Computed values

Compound; Symmetry; Case; Theory; Mean density of states in a window of roughly ±0.4 eV centred on E_F [states/eV per atom]
rhombohedral MgHf₂C; R3m; Cl on the C site (Cl_C), 1/7 substitution; MS0; 0.570
TiNbMoAl; P4mm; Hg substituting for Al, 1 in 8; r2SCAN; 0.555